Simulation summary

crystal & symmetry & system & experimental value & functional & remark & result \\
\hline
Sc2SiSe & C2/m & - & - & r²SCAN & - & volume 21 Å³ per atom \\
KLiMgTe₂ & Cm & - & - & GGA-PBEsol & - & volume 31 Å³ per atom \\
Sr₄Ca₂P₃At₃ & C2/m & - & - & r²SCAN & - & mean electronic relative permittivity 5.471; long-wavelength refractive index (mean over directions) 2.339 \\
ditantalum pentoxide & Pmmn & -3% uniaxial deformation along [010] & - & r²SCAN & without LO-TO splitting & highest zone-center phonon 1053 cm⁻¹ \\
Y₄AgCd & P4/mmm & - & - & HSE06 & doubtful: it includes the strain energy of another functional's geometry & formation energy -0.2 eV per atom \\
NbPt2 & Immm & +4.5% shear strain between [100] and [001] & - & PET-OMAD-S (machine-learned potential) & - & lowest optical phonon at the zone centre (negative if imaginary) 101.5 cm⁻¹ \\
SnSeTe & P6₃mc & - & - & LDA & - & density of states within about 0.2 eV of the Fermi level 0.401 states/eV per atom \\
Zr₃Hf₂AlC₂ & P3m1 & in the Zr₃Ta₂AlC₂ lattice & - & r²SCAN & - & density of states within about 0.2 eV of the Fermi level 0.369 states/eV per atom \\
InFeB₂O₆ & R-3 & -1% uniaxial deformation along [11-20] & - & GGA-PBEsol & not the ground state & volume 10 Å³ per atom \\
sodium sulfhydrate & I4/m & - & - & SCAN0 & - & volume 17 Å³ per atom \\
GaAl₅N₄P₂ & P3m1 & - & - & r²SCAN & - & formation energy -1.0 eV per atom \\
Ga2At3 & I41/amd & +1.5% biaxial strain in the (110) plane, other dimensions held & - & LDA & - & lowest optical phonon at the zone centre (negative if imaginary) -32.91 cm⁻¹ \\
CoAgSn₂ & P-3m1 & - & - & GGA-PBEsol & - & density of states within about 0.2 eV of the Fermi level 0.648 states/eV per atom; mean Fermi velocity 5.345 10⁵ m/s; shear modulus (Hill average) 38.78 GPa; Young's modulus (Hill average) 103.1 GPa; elastic constant C11 142.0 GPa; elastic constant C12 81.83 GPa \\
PbBrI & R-3m & - & - & rVV10 & without LO-TO splitting & highest zone-center phonon 130 cm⁻¹ \\
Cu₂CdGeSe₃Te & Cm & -1% uniaxial deformation along [010] & - & r²SCAN & - & energy relative to the unstrained cell 0.512 meV/atom; uniaxial stress, positive in tension -0.672 GPa \\
iron tetranitride & P-1 & - & - & vdW-DF & - & magnetic moment 0.0 μB per atom \\
MgPbSe₂ & P-3m1 & - & - & r²SCAN & - & calculated band gap 0.9 eV \\
Ag₂CdGeSeTe₃ & Cm & +1% uniaxial deformation along [100] & - & GGA-PBEsol & - & lowest optical phonon at the zone centre (negative if imaginary) 26.87 cm⁻¹ \\
BaHN & I4mm & - & - & GGA-PBEsol & - & hole mass (harmonic mean over directions) 0.709 m_e; shear modulus (Hill average) 19.39 GPa; Young's modulus (Hill average) 51.67 GPa; elastic constant C11 96.46 GPa; elastic constant C12 27.62 GPa \\
ZnTl₂SnAs₄ & I-42m & - & - & GGA-PBEsol & - & shear modulus (Hill average) 25.17 GPa; Young's modulus (Hill average) 65.17 GPa; elastic constant C11 73.75 GPa; elastic constant C12 42.64 GPa; elastic constant C13 41.96 GPa; elastic constant C33 75.16 GPa \\
Ti3P & Pm-3n & - & - & GGA-PBEsol & - & formation energy -0.7 eV per atom \\
fcc gold & - & +2% uniaxial deformation along [110] & unstrained Au (Fm-3m): band gap = 0 eV (a metal, no gap) & GGA-PBEsol & - & calculated band gap 0.0 eV \\
rock-salt lead monoselenide & Fm-3m & [110], [001] shear strain component = +4.5% & unstrained PbSe (Fm-3m): zone-centre TO phonon = 44 cm⁻¹ (300 K) & r2SCAN+rVV10 & without LO-TO splitting & highest zone-center phonon 53 cm⁻¹ \\
K₂Rb₂SeSO₆ & P3m1 & - & - & r2SCAN+D3(BJ) & - & mean electronic relative permittivity 2.487; long-wavelength refractive index (mean over directions) 1.577; birefringence (extraordinary less ordinary index) -0.038 \\
CdZnSSe & Cm & - & - & r²SCAN & - & static dielectric constant 9 \\
Sc2GeSe & R-3m & - & - & HSE06 & without LO-TO splitting & highest zone-center phonon 264 cm⁻¹ \\
Ba2SrB2O6 & R-3m & - & - & GGA-PBEsol & - & formation energy -2.9 eV per atom \\
ordered Mg₀.₂Cd₀.₈S & R3m & - & - & vdW-DF2 & - & formation energy -1.0 eV per atom \\
Sc₂NiSb & Amm2 & - & - & PBEsol+DMFT & - & largest lasting moment of a d shell in the paramagnet 0.052 μB; largest instantaneous moment of a d shell 1.010 μB; mass enhancement of the quasiparticles 1.079 \\
MgZn4Se3Te2 & Cm & +2% biaxial strain in the (001) plane, other dimensions held & - & GGA-PBEsol & without LO-TO splitting & highest zone-center phonon 274 cm⁻¹ \\
ordered MoS₁.₇₅Se₀.₂₅ & Cm & - & - & GFN1-xTB (tight binding) & doubtful: it relaxed to a cell whose proportions differ from the given one's by over 8% & volume 18 Å³ per atom \\
BaSrZnAg & F-43m & - & - & PET-OMat-S (machine-learned potential) & - & longitudinal speed of sound in a polycrystal 2.884 km/s; transverse speed of sound in a polycrystal 1.660 km/s; elastic Debye temperature 171.9 K \\